Task: estimate the r2SCAN meta-GGA result for ZnSb2O6 (space group P42/mnm).
Answer: enthalpy of formation -1.60 eV/atom

Q: What does HSE06 hybrid DFT give for CuBe22BSe24 (space group P-42m)?
A: The enthalpy of formation is -0.87 eV/atom.

Q: What does r2SCAN meta-GGA give for TiTa3 (space group R3m)?
A: The enthalpy of formation is 0.04 eV/atom.

Task: estimate the r2SCAN+U result for NiMoO4 (space group Cmcm).
Answer: enthalpy of formation -1.73 eV/atom
Measurements on NiMoO4 (C2/m) find a formation enthalpy of -251.3 kcal/mol, or -1.816 eV/atom (298 K).

Task: estimate the DFT (PBEsol) result for Sc2TiNbCN3 (space group P6_3mc).
Answer: enthalpy of formation -1.69 eV/atom

Q: What does r2SCAN+rVV10 give for K3CuIn4Se8 (space group P2_1)?
A: The enthalpy of formation is -0.91 eV/atom.

Task: estimate the HSE06 hybrid DFT result for xenotime-type ScPO4.
Answer: enthalpy of formation -3.06 eV/atom

Q: What does r2SCAN meta-GGA give for BaMgThTiO6 (space group Pc)?
A: The enthalpy of formation is -3.45 eV/atom.

Q: What does r2SCAN+rVV10 give for La8GeSb5 (space group I-4)?
A: The enthalpy of formation is -1.27 eV/atom.

Q: What does r2SCAN meta-GGA give for Be2AlF7 (space group P312)?
A: The enthalpy of formation is -3.61 eV/atom.

Q: What does r2SCAN+U give for Ba2Gd2Cu2Ti2O11 (space group Pmc2_1)?
A: The enthalpy of formation is -2.97 eV/atom.

Q: What does r2SCAN+rVV10 give for KInTe2 (space group P3m1)?
A: The enthalpy of formation is -0.62 eV/atom.